| Compound | Symmetry | System | Theory | Remark | Result |
|---|---|---|---|---|---|
| ZnRu6V5 | Cmmm | (010) facet, 12.6 Å thick film | DFT (LDA) | doubtful: it includes the strain energy of another functional's geometry | E_surf 3.3 J/m² |
| Cu3Zr | P6_3/mmc | (0001) facet, 10.4 Å thick film | r2SCAN+SOC | - | vacuum work function 4.2 eV |
| ordered PbS0.2Se0.4Te0.4 | Immm | neutral selenium-on-lead antisite defect (next to 2 S and 4 Te), simulation box of 30 atoms | r2SCAN0 | - | calculated largest gap near E_F 1.324 eV; calculated energy gap between occupied and unoccupied states 1.324 eV |
| ordered NbW0.5Mo0.5 | P4/mmm | neutral niobium-on-tungsten antisite defect, vs. pure elements, 32 atoms/cell | hybrid DFT (HSE06) | doubtful: it includes the strain energy of another functional's geometry | formation energy E_f 0.0 eV |